Crystal	Space group	Functional	Calculated energy gap [eV]
Cd₅OTe₄	I4̄m2, tetragonal	TASK	1.5